Nb3 Rh1 [Pm-3n, no. 223], cobalt atom occupying a rhodium lattice site, 1 out of 8 by DFT-HSE06 → electronic DOS in a window of about ±0.4 eV centered on the Fermi energy 0.562 states/eV per atom
Y4SiSeS2 [P2/m], Lu substituting for Y (next to 3 S, 1 Se and 2 Si), 1 in 16 by r²SCAN+SOC → electronic DOS in a window of about ±0.4 eV centered on the Fermi energy 0.313 states/eV per atom
Al5 Ga1 Ni6 [Cmmm, no. 65], neutral vacant aluminum site (site 2 of 3), 36-atom supercell by DFT-HSE06 → electronic DOS in a window of about ±0.4 eV centered on the Fermi energy 0.346 states/eV per atom
SnGe2 [Cm], Si substituting for Sn (next to 1 Ge and 3 Sn), 1 in 12 by DFT-r2SCAN (remark: doubtful: the average over energy may be far from the value at the Fermi level itself, and can even change the other way) → electronic DOS in a window of about ±0.4 eV centered on the Fermi energy 0.065 states/eV per atom
Al1 In2 Zr3 [P4/mmm, no. 123] by N12 → electronic DOS in a window of about ±0.4 eV centered on the Fermi energy 0.716 states/eV per atom
Zr2Nb3Fe [R-3m], Mn substituting for Nb, 1 in 12 by DFT-PBEsol → electronic DOS in a window of about ±0.4 eV centered on the Fermi energy 0.950 states/eV per atom, spin polarization near the Fermi level 0.92 %
bcc vanadium, substitutional tin impurity, 1 out of 32 by DFT (LDA) → electronic DOS in a window of about ±0.4 eV centered on the Fermi energy 1.497 states/eV per atom
TiMo3Te8 [Pmm2], I substituting for Te (site 3 of 4), 1 in 16 by DFT-HSE06 → electronic DOS in a window of about ±0.4 eV centered on the Fermi energy 0.202 states/eV per atom
Hf1 Rh6 Sb1 [P4/mmm, no. 123] by r²SCAN-L → electronic DOS in a window of about ±0.4 eV centered on the Fermi energy 0.732 states/eV per atom
Ti3SnH [Pm-3m], neutral Sn-on-Ti antisite, 35-atom cell by optB88-vdW → electronic DOS in a window of about ±0.4 eV centered on the Fermi energy 0.931 states/eV per atom
Al8 Co4 Cu3 Ir1 [Pmm2, no. 25] by HSE03 → electronic DOS in a window of about ±0.4 eV centered on the Fermi energy 0.224 states/eV per atom, spin polarization near the Fermi level 0.62 %, maximum site-projected spin moment 1.284 μ_B
CaRuIrSi2 [I-4m2] by r²SCAN-L → electronic DOS in a window of about ±0.4 eV centered on the Fermi energy 0.410 states/eV per atom